DFT (r2SCAN) run on Ta2MoGe2Si4 (C2, No. 5) finished: density of states within about 0.2 eV of the Fermi energy = 0.288 states/eV per atom
hybrid DFT (HSE06) run on Sc5PSe4 (I4/m, No. 87) finished: density of states within about 0.2 eV of the Fermi energy = 0.304 states/eV per atom
hybrid DFT (HSE06) run on TlHF2 (R-3m) finished: calculated energy band gap = 5.04 eV
DFT (r2SCAN) run on Rh2Co (C2/m) finished: mean Rh-site bond distance (CN = 12) = 2.653 Å
DD-r2SCANH run on In2CN2O2 (P6_3/mmc, No. 194) finished: calculated energy band gap = 3.99 eV
MS1 run on Nb2MnFeIr2Al2 (P-4m2, No. 115), -0.75% isotropic strain within the (001) plane finished: volume per atom = 14.0 Å³ per atom
PET-OMat-S (machine-learned potential) run on Nb2PtLi3 (Pmm2, No. 25) (remark: doubtful: it relaxed to a cell whose proportions differ from the given one's by over 8%) finished: G_Hill = 27.17 GPa, E_Hill = 71.83 GPa, Poisson's ratio (Voigt–Reuss–Hill average) = 0.322, longitudinal sound velocity vl (polycrystalline) = 3.889 km/s, aggregate shear-wave velocity VS = 1.994 km/s, Debye temperature ΘD from the average sound velocity = 262.4 K
N12 run on Ca2BiInS5 (Cmc2_1, No. 36), at 4 GPa finished: me* = 0.31 mₑ